Computed values

crystal  space group  functional  volume per atom [Å^3/atom]
PbSi8C  R3m  r2SCAN  19.7
strontium rhodium copper antimonide (Sr2Rh4CuSb3)  P-4m2, No. 115  SG4  20.4